We ran r2SCAN on Al3GaAsSb3 [R3m] ([1-100] axis strained uniaxially by +3%) and found that its strain energy is 6.969 meV atom⁻¹ and its longitudinal stress in uniaxial tension (+) or compression (−) is 2.697 GPa.
We ran MS-B86bl on GaCu3Mg4 [P4/mmm] and found that its DOS within ~0.2 eV of E_F is 0.293 states/eV per atom.
When YAl [Pm-3m] is calculated with vdW-DF2, the DOS within ~0.2 eV of E_F is 0.418 states/eV per atom and the ⟨v_F⟩ is 5.313 10⁵ m/s.
We ran PET-MAD-S 1.6 (machine-learned potential) on Ga2In5P3As4 [R3m] and found that its C44 is 27.60 GPa, its Poisson's ratio (Hill) is 0.287, its Vickers hardness H_V from an empirical formula is 4.574 GPa, its polycrystalline P-wave velocity is 4.453 km s⁻¹, its transverse wave speed c_T in a polycrystalline solid is 2.435 km s⁻¹ and its Θ_D (elastic) is 274.0 K.
When Ti2V3C4 [C2/m] (at 8 GPa) is calculated with r2SCAN+D3(BJ), the DOS within ~0.2 eV of E_F is 0.391 states/eV per atom.
When ZnCdCa2O4 [I-42m] is calculated with PBEsol, the mean atomic volume is 15.1 Å^3/atom.
When In2LuAlSe5S [P1] is calculated with r2SCAN+SOC, the excess enthalpy over a mechanical mixture of R3 In2LuAlS6 and R3 In2LuAlSe6 is 0.560 meV atom⁻¹.
In the lab, Al0.5Ga0.5As (alloy, F-43m) shows a thermal conductivity of 11 W/(m K) (alloy). We ran PET-OMAD-S (machine-learned potential) on CuPt-ordered AlGaAs2 and found that its isotropic average of the lattice thermal conductivity tensor at 300 K is 31.19 W m⁻¹ K⁻¹, its lattice thermal conductivity perpendicular to the c axis at 300 K is 32.27 W m⁻¹ K⁻¹, its κ_ph ∥ c at 300 K is 29.01 W m⁻¹ K⁻¹ and its κ_l,avg (300 K, no isotope scattering) is 31.56 W m⁻¹ K⁻¹.
We ran LDA on W2IrRu [P4/mmm] and found that its DOS within ~0.2 eV of E_F is 0.749 states/eV per atom and its ⟨v_F⟩ is 5.731 10⁵ m/s.
We ran r2SCAN on AlBN2 [Pmc21] (biaxial ε_∥ = +0.5%, (001) plane) and found that its strain energy is 0.579 meV atom⁻¹ and its mean in-plane normal stress in the tension-positive convention is 2.909 GPa.
When PbSnSi [Imm2] (at the lattice parameters of SnGeSi) is calculated with PBEsol (remark: without LO-TO splitting), the maximum zone-center phonon frequency (no LO-TO splitting) is 502 cm⁻¹.
We ran r2SCAN on KAsF4 [C2] (ε_biax = +1.5% in the (001) plane, all other strains zero) (remark: doubtful: two programs disagree under PBEsol) and found that its minimum first-shell coordination distance d_min of As is 1.762 Å.